DFT results

Calculations on La2Pt3Zn4In in P-4m2 with r2SCAN+D3(BJ)-ATM yield a density of states within about 0.4 eV of the Fermi level of 0.528 states/eV per atom. With HSE, we obtain for hexagonal PdCo7 in #187 (remark: doubtful: the run may have ended in a false, metastable or unconverged electronic or spin state) a density of states within about 0.4 eV of the Fermi level of 0.335 states/eV per atom, a spin polarisation near the Fermi level of -46.92 % and a largest spin moment on one atom of 2.152 μB.